Computed values

DFT-PBEsol gives Ir incorporated on the vanadium sublattice (Ir_V) in TaVO5 (space group Pnma, no. 62) (on 1 of 4 sublattice sites) a calculated HOMO-LUMO gap of 0.673 eV.
SevenNet-0+D3(BJ) (machine-learned potential) predicts that a neutral vacant N site (Va_N) (site 2 of 8) in YInAl6N8 (space group Pm, no. 6) (32 atoms per supercell, pure elements as reference) has a defect formation energy of 5.57 eV.
rVV10 predicts that Se incorporated on the Te sublattice (Se_Te) (site 3 of 3) in SnPt3S5Te3 (space group P1, no. 1) (on 1 of 6 sublattice sites) has an a-axis length of 3.821 Å, a lattice constant b of 6.564 Å, a cell parameter along the c axis of 11.51 Å, a mean distance between the dopant and its 3 nearest neighbours of 2.602 Å and a relative change in mean atomic volume of -1.565 %.
DFT-r2SCAN predicts that a neutral Cr-on-Sb antisite (Cr_Sb) in CrMnSb2O8 (space group Cmmm, no. 65) (24 atoms per supercell) (remark: not the ground state) has a net spin magnetic moment per cell of 15 Bohr magnetons and a highest spin magnetic moment among all atomic sites of 3.038 Bohr magnetons.
r²SCAN+rVV10 predicts that the (10-10) surface of ZrCoC (space group P-62m) (20.6 Å film) has a work function φ of 3.42 eV.
HISS predicts that a neutral vacant Hf site (Va_Hf) in Hf2CrSi2 (space group P4/mbm, no. 127) (30 atoms per supercell) has a mean density of states in a window of roughly ±0.4 eV centred on EF of 0.316 states/eV per atom, a spin polarization near the Fermi level of -23.80 %, a net spin magnetic moment per cell of 19.83 Bohr magnetons and a highest spin magnetic moment among all atomic sites of 3.514 Bohr magnetons.
SCAN+rVV10 gives the (11-20) surface of CoNi2InSb (space group P-6m2) (8.2 Å film) (remark: doubtful: it includes the strain energy of another functional's geometry) an E_surf of 1.25 J/m2.
DFT (LDA) predicts that Zr2Ti2TeSe4S3 (space group Pm, no. 6) (remark: doubtful: it includes the strain energy of another functional's geometry) has a mixing energy relative to ZrTiSe2S2 and ZrTiTe2Se2 in the P2/m structure of 0.982 meV per atom.
rev-vdW-DF2 gives In5NP2Sb2(11-20) (space group R3m, no. 160) (film 8.4 angstroms in thickness) an E_vac − E_CBM of 4.54 eV.
MACE-MPA-0 (machine-learned potential) predicts that MnCoCdSi(110) (space group P4mm, no. 99) (film 7.8 angstroms in thickness) has an E_surf of 1.24 J/m2.
HISS predicts that Mg3ScZn8 (space group P3m1, no. 156) has a mean density of states in a window of roughly ±0.4 eV centred on EF of 0.268 states/eV per atom.
DFT (LDA) predicts that Pd2GeSi(100) (space group P2_1, no. 4) (film 9.8 angstroms in thickness) has a work function φ of 4.78 eV.
DFT (LDA) gives a neutral Zr vacancy in Sc3ZrO (space group Pm-3m) (40-atom cell, from the pure elements) (remark: doubtful: it includes the strain energy of another functional's geometry) a defect formation energy of 1.04 eV.
DFT-r2SCAN gives S substituting for N in LaRh2B2N (space group I4/mmm) (1 in 5) a substitution energy of 0.94 eV.
DFT-HSE06 gives Ni substituting for Ti in rock-salt TiN (space group Fm-3m) (1 in 16) a substitution energy of 3.53 eV.
DFT (LDA) predicts that ZrHf2Se (space group Cmcm, no. 63) has a mean density of states in a window of roughly ±0.4 eV centred on EF of 0.648 states/eV per atom.